DFT results

| Compound | Space group | Functional | Permittivity at 633 nm (ε1) | Permittivity at 633 nm (ε2) |
|---|---|---|---|---|
| SrYGa3 intermetallic | Cmcm, orthorhombic | r²SCAN | 0.90 | 19 |
| nickel platinum oxide NiPtO4 | I41md, tetragonal | r²SCAN+U | 0.76 | 5.3 |
| thorium osmium boride ThOs2B2 | Fddd, orthorhombic | r²SCAN | 9.4 | 25 |
| Tb2Ni2Sn intermetallic | Immm, orthorhombic | r²SCAN | -1.5 | 20 |